{"formula": "Ta₄B₇P", "sg": "Cmmm, No. 65", "case": "two dopants in close proximity", "xc": "PET-OMat-S (machine-learned potential)", "binding energy Eb of the defect pair (negative for attraction) [eV]": -0.103}
{"formula": "CdTl₂GeS₄", "sg": "I-42m, No. 121", "case": "(100) slab, 11.5-Å-thick slab", "xc": "LAK", "electron affinity [eV]": 4.7}
{"formula": "Pt₄Rh₇Ru", "sg": "P-3m1, No. 164", "case": "substitutional gold on the rhodium site (Au_{Rh}) (site 4 of 4), doped with 3.57% gold", "xc": "r2SCAN", "average DOS within approximately ±0.4 eV of the Fermi level [states/eV per atom]": 1.397}
{"formula": "CsHg2GaSe4", "sg": "I222", "xc": "PBEsol", "remark": "without LO-TO splitting", "highest optical phonon frequency at Γ [1/cm]": 243}